r2SCAN+U predicts that tetragonal Ba$_2$HoUO$_6$ in I4/m has a first-neighbor distance r(U–O) of 2.16 Å, a first-neighbor distance r(Ho–O) of 2.24 Å and a first-neighbor distance r(Ba–O) of 2.79 Å.
DFT-r2SCAN predicts that orthorhombic TiCuAu$_4$ in Pmmm has an avg. Bader vol. (Ti) of 10.0 Å^3, an avg. Bader vol. (Cu) of 11.5 Å^3 and an avg. Bader vol. (Au) of 19.2 Å^3.
DFT-r2SCAN predicts that LiPd2Pb in Fm-3m has a reflectance (λ = 450 nm) of 38 %, a reflectance (λ = 550 nm) of 44 %, a reflectance (λ = 633 nm) of 64 % and a reflectance (λ = 650 nm) of 68 %.
r2SCAN+U gives monoclinic Li$_6$MnFe$_2$O$_6$ in C2/m an energy above the convex hull of 63 meV atom⁻¹ and a ρ of 3.74 g/cm³.